DFT results

With SCAN, we obtain for v_Ga⁰ (site 2 of 2) in ordered Ga₀.₇₅Al₀.₂₅N (space group #121) (32-atom supercell, elemental reference states) (remark: doubtful: it includes the strain energy of another functional's geometry) a formation energy of 7.22 eV.
With HSE06, we obtain for a neutral Si-on-Mo antisite in VW2MoSi8 (space group P4/mmm) (48-atom cell, from the pure elements) (remark: doubtful: it includes the strain energy of another functional's geometry) a formation energy of 5.91 eV.
Calculations on Ptᵢ⁰ in BaIrPtO₆ (space group #149) (27-atom supercell, elemental reference states) with PBEsol yield a formation energy of 0.44 eV.
With AM05, we obtain for v_Nb⁰ (site 6 of 8) in ordered NbAs₀.₂₅P₀.₇₅ (space group #6) (32-atom supercell, elemental reference states) (remark: doubtful: it includes the strain energy of another functional's geometry) a formation energy of 4.55 eV.
With r²SCAN, we obtain for v_C⁰ (site 1 of 2) in Zr₆C₃N₂ (space group #12) (33-atom supercell, elemental reference states) a formation energy of 2.95 eV.
With r²SCAN, we obtain for Seᵢ⁰ in NiAs-type magnesium selenide (36-atom host supercell, Se-rich regime) a formation energy of 2.49 eV.
Calculations on a neutral Co vacancy in ThCr2Si2-type SrCo2Si2 (space group I4/mmm) (25-atom cell, from the pure elements) with HSE06 (remark: doubtful: it includes the strain energy of another functional's geometry) yield a formation energy of 1.04 eV.
Calculations on Cu_Pd⁰ (8-fold site) in Pd₃AgCu₂ (space group #123) (24-atom supercell, elemental reference states) with r²SCAN yield a formation energy of 0.02 eV.
Calculations on v_Mn⁰ (site 1 of 2) in Mn₃FeNi₁₂ (space group #65) (32-atom supercell, elemental reference states) with HSE06 (remark: doubtful: it includes the strain energy of another functional's geometry) yield a formation energy of 3.17 eV.
With PBEsol, we obtain for v_Mo⁰ (site 2 of 5) in TaNbMo₅P₇ (space group #156) (42-atom supercell, elemental reference states) a formation energy of 2.89 eV.
Calculations on Cuᵢ⁰ in BiIn₂SbTe₆ (space group #8) (30-atom supercell, elemental reference states) with r2SCAN+rVV10+SOC (remark: doubtful: it includes the strain energy of another functional's geometry) yield a formation energy of 0.59 eV.
With LDA, we obtain for Ni_Al⁰ in NiAgAl₂ (space group #123) (32-atom supercell, elemental reference states) (remark: doubtful: it includes the strain energy of another functional's geometry) a formation energy of 0.42 eV.